DFT results

crystal  space group  system  method  remark  result
hexagonal Au2MgSc  No. 194  -  PET-OMAD-S (machine-learned potential)  -  E_form -0.7 eV atom⁻¹
Mo2C  Pnnm  (010) surface, 10.4 Å film  optB88-vdW  -  DOS within ~0.2 eV of E_F 0.650 states/eV per atom
WMo3S2Te6  Pm  neutral Te vacancy (site 1 of 6), 24-atom cell  HSE06+D3(BJ)  -  DOS within ~0.4 eV of E_F 0.239 states/eV per atom
orthorhombic Al5Ga2N7  No. 44  point defect O(N) (site 2 of 4), 14.3% O substitution  optB86b-vdW  doubtful: the cells may differ in a second way, such as a distortion that only some of them made, so their differences needn't come from the stated change  computed largest gap near E_F 2.272 eV; computed HOMO-LUMO energy gap ΔE_HL 0.000 eV
hexagonal Mg3Sc3Y  No. 176  (0001) surface, film 10.5 angstroms in thickness  DFT-LDA  -  E_vac − E_F 3.8 eV
monoclinic S3SeZn4  No. 8  -  DFT (PBEsol)  -  absorption edge at α = 10 μm⁻¹ 3.275 eV; reflectance at 589 nm 23.07 %; real part of the complex refractive index at 589 nm 2.840; k (589 nm) 0.145; real part of the complex refractive index at 193 nm 2.017; k (193 nm) 2.363
trigonal BaMnO6Pt  No. 149  (11-20) surface, film 10.2 angstroms in thickness  r2SCAN meta-GGA  -  electron affinity 5.7 eV
tetragonal Ba2CaCr2O6  No. 139  point defect V(Cr)⁰, 44-atom supercell  r2SCAN+rVV10  -  net μ_spin per cell 18 μ_B; largest local magnetic moment (spin contribution) 2.420 μ_B
tetragonal Ag5BrF4  No. 87  (100) surface, film 3.9 angstroms in thickness  DFT (PBEsol)  -  specific surface energy 0.4 J/m2
tetragonal OV8  No. 136  -  r2SCAN+D3(BJ)  -  DOS within ~0.4 eV of E_F 0.855 states/eV per atom
orthorhombic Al3Ga3Zn2  No. 71  (010) surface, film 9.9 angstroms in thickness  HSE06 hybrid DFT  -  E_vac − E_F 4.4 eV
tetragonal Cu3HfTi  No. 129  (100) surface, film 4.8 angstroms in thickness  r2SCAN meta-GGA  -  DOS within ~0.2 eV of E_F 0.974 states/eV per atom
tetragonal Nb6PtW  No. 139  point defect Nb(Pt)⁰, 32-atom supercell  r2SCAN meta-GGA  -  average outward relaxation of the first-neighbor shell around the defect -0.005 angstrom; largest atomic shift in the host crystal 0.029 angstrom
monoclinic HfS2Se6Sn3  No. 10  point defect Cl(S), 1 out of 4  r2SCAN+rVV10  -  substitution energy E_sub -0.6 eV
tetragonal Ge2LaMgRh  No. 119  (100) surface, film 6.2 angstroms in thickness  EV93  -  DOS within ~0.2 eV of E_F 0.719 states/eV per atom
La4Pt3Ag  Pmm2  Pb substituting for Ag, 1 in 4  DFT (PBEsol)  -  DOS within ~0.4 eV of E_F 0.758 states/eV per atom